Simulation summary

Q: What does DFT (PBE) give for TaNbO5 (space group Pm) (+2% biaxial strain in the (001) plane) (remark: doubtful)?
A: The CBM effective mass is 0.44 m0.